Formula	Symmetry	System	Method	Remark	Result	experiment
monoclinic CrWO4	#12	-	DFT-HSE06	-	net spin moment 0.00 μB/atom	-
Cu5MgO8	I-4m2	-	Boltzmann equation in r²SCAN+U	-	fraction of the lattice thermal conductivity from wave-like tunneling at 300 K in r2SCAN with a Hubbard U correction 3 %; mean fractional phonon linewidth ⟨Γ/ω⟩ at T = 300 K from r²SCAN+U 1.2 %	-
trigonal Sr2BiCoTi2O9	#158	-	r²SCAN+rVV10	-	V/N 11.4 Å³ per atom	-
LBO (LiB3O5)	Pna21	-	DFT-r2SCAN	-	heat of formation -2.59 eV atom⁻¹	formation enthalpy = -1113.7 kcal/mol for Li2B6O10 (polycrystal, 298 K, solution calorimetry)
monoclinic NaLaPt2O6	#11	-	DFT-r2SCAN	-	density 8.93 g/cc; signed distance to the hull of all other phases (positive above) 26 meV per atom	-
orthorhombic Na3TlPd10Se12	#38	temperature: 300	Boltzmann equation in PET-MAD, on a structure that the potential relaxed and DFT didn't	-	relative weight of the Wigner coherence term in κ_lat at 300 K (BTE with an ML interatomic potential) 28.37 %; four-phonon scattering fraction for heat-carrying phonons at 300 K (BTE, MLIP) 16.1 %; phonon mean free path at which the normalized cumulative κL reaches 0.5 (BTE with an MLFF, T = 300 K) 9.9 nm; κ_lat (a axis, 300 K, MLIP-BTE) 0.85 W/m-K; b-axis lattice thermal conductivity at 300 K (machine-learned interatomic potential, phonon BTE) 0.74 W/m-K; c-axis κ_lat at 300 K from Boltzmann transport with a machine-learned force field 0.79 W/m-K	-
orthorhombic Y2GaAl5	#63	-	DFT-r2SCAN	-	density 4.14 g/cc; signed distance to the hull of all other phases (positive above) 22 meV per atom; cohesive energy per atom 4.10 eV atom⁻¹; DOS at EF 0.24 per eV per atom	-
cubic Sc7O8	#225	spin-orbit: if heavy	anisotropic Eliashberg theory in r²SCAN	-	anisotropic Migdal–Eliashberg critical temperature Tc (r²SCAN, SOC-corrected where applicable) 4.4 K	-
BaMn2(AsO4)2	R-3	-	r²SCAN+U	-	calculated energy band gap 2.95 eV	-
LiNbO3	Pna21	-	HSE06, of the electrons alone, at long wavelengths	-	double refraction 0.128; index of refraction 2.120	LiNbO3 (R3c): size of the birefringence = 0.09 (single crystal, at 589 nm), refractive index = 2.286 (single crystal, n0)
TiNbRu2	Cmmm	-	DFT-r2SCAN	-	modulus of rigidity 84 GPa; modulus of elasticity in tension 225 GPa	-
orthorhombic Ca2OCl2	#72	-	DFT-r2SCAN	-	electron effective mass for density of states calculations 0.73 mₑ; DOS effective mass md* for holes 10.43 mₑ; smallest vertical gap to the next band up among states near the conduction band edge 1.22 eV; minimum directional electron effective mass 0.54 mₑ; largest principal value of the conduction-band effective mass tensor 1.08 mₑ; abs(Ec↑ − Ec↓) 0.00 eV	-
(321) cubic Sc3ZrAu4 surface	#229	-	DFT-r2SCAN	-	γ_surf 1.37 J m-2	-
Ge4SiTe5	R3m	-	r²SCAN+rVV10	-	heat of formation 0.01 eV atom⁻¹	-
(001) tetragonal SnTe3 surface	#123	-	r²SCAN+rVV10	-	γ_surf 0.32 J m-2	-
trigonal RbLi2ErCl6	#149	-	HSE06, on the structure from r²SCAN+rVV10, of the electrons alone, at long wavelengths	-	HSE06 birefringence 0.081; n_HSE06 1.555	-
(40-3) monoclinic ZnGa5Al6Nb3O24 surface	#8	-	DFT-r2SCAN	may be polar	γ_surf 1.23 J m-2	-
monoclinic Sr4Dy4AgCu2AuTe6Se6	#6	temperature: 300	Boltzmann equation in r²SCAN+rVV10	-	average lattice thermal conductivity at 300 K from the Boltzmann transport equation with r2SCAN 0.69 W/m-K; lattice thermal conductivity along the least conductive direction at 300 K (BTE, r2SCAN) 0.52 W/m-K; max-to-min anisotropy ratio of the phonon thermal conductivity at 300 K from r²SCAN BTE calculations 1.81; mean fractional phonon linewidth ⟨Γ/ω⟩ at T = 300 K from vdW-corrected r²SCAN 4.4 %; wave-like tunneling fraction of the lattice thermal conductivity at 300 K from r2SCAN with van der Waals corrections 29 %	-
Ag2ZnO2	P41212	temperature: 300	Boltzmann equation in r²SCAN	-	average lattice thermal conductivity at 300 K from the Boltzmann transport equation with r2SCAN 2.82 W/m-K; lattice thermal conductivity along the least conductive direction at 300 K (BTE, r2SCAN) 2.52 W/m-K; max-to-min anisotropy ratio of the phonon thermal conductivity at 300 K from r²SCAN BTE calculations 1.35; average phonon linewidth-to-frequency ratio at 300 K from the Boltzmann transport equation with r2SCAN 1.90 %; coherence fraction κC/(κP + κC) at 300 K from r2SCAN BTE calculations 11.00 %	-
orthorhombic Mg2Nb11Sb3	#25	-	r²SCAN+rVV10	-	heat of formation -0.13 eV atom⁻¹	-
cubic HfTi3W2Al2	#224	-	DFT-r2SCAN	-	net spin moment 0.00 μB/atom	-
monoclinic ScGa2RhO6	#8	-	DFT-r2SCAN	-	density 5.60 g/cc; signed distance to the hull of all other phases (positive above) 28 meV per atom; cohesive energy per atom 5.43 eV atom⁻¹	-
rhombohedral AcGaO3	#167	-	DFT-r2SCAN	-	heat of formation -2.96 eV atom⁻¹	-
orthorhombic ErGa	#63	-	r²SCAN+rVV10	-	density 8.70 g/cc; signed distance to the hull of all other phases (positive above) -43 meV per atom; DOS at EF 0.53 per eV per atom	-
Zr2Se5S	Pm	-	DD-r²SCANH with spin-orbit coupling	-	calculated energy band gap 1.22 eV	-
hexagonal Ti2AsSe	#194	-	r²SCAN+rVV10	-	net spin moment 0.00 μB/atom	-
Li2TiMoO6	R3	-	r²SCANh	-	ε∞ 4.97; min. optical phonon freq. (Γ point) 169 cm-1; frequency of the highest optical mode at the Γ point (LO–TO splitting included) 931 cm-1	-
monoclinic Sc6GeSe5	#12	-	DFT-r2SCAN	-	compression modulus 84 GPa	-
monoclinic Os8Al4Ge3Si6	#9	-	DFT-r2SCAN	-	compression modulus 218 GPa	-
Si29C31	Cm	-	DD-RSH-CAM	-	calculated energy band gap 3.11 eV	-
monoclinic La6O6(O2)5	#12	-	HSE06, on the structure from r²SCAN+rVV10, of the electrons alone, at long wavelengths	-	index of refraction 2.534; double refraction 1.349	-
tetragonal AgCdAuGeTe4	#82	temperature: 300, bands: hse06, doping: 20	Boltzmann transport at a constant relaxation time (r²SCAN's bands fitted to HSE06's, with spin-orbit coupling)	-	Seebeck coefficient at 300 K and an electron concentration of 10²⁰ cm⁻³ in the constant relaxation time approximation -55 uV/K; electron m*_cond at n = 10²⁰ cm⁻³ and 300 K 0.26 mₑ; n-type Nv*K* at 300 K and a carrier density of 10²⁰ cm⁻³ 1.9; peak thermoelectric power factor (PF) for electrons at 300 K with a constant relaxation time of 10 fs 0.7 μW/(cm K²); maximum n-type power factor along the best axis at 300 K (τ = 10 fs) 0.7 μW/(cm K²); n-type PF_best/PF_worst at 300 K and the optimal doping for the best axis 1.1	-